DFT results

## Ir1 Rh2 Sb1 [I4/mmm, #139], lattice parameters set to Rh₂CoSb values
DFT (PBEsol) results
electronic DOS in a window of about ±0.2 eV centered on the Fermi energy: 1.290 states/eV per atom
average band velocity magnitude at E_F: 2.503 10⁵ m/s

## Ga1 In1 Ir2 [P4/mmm, #123]
optB86b-vdW results
electronic DOS in a window of about ±0.2 eV centered on the Fermi energy: 0.319 states/eV per atom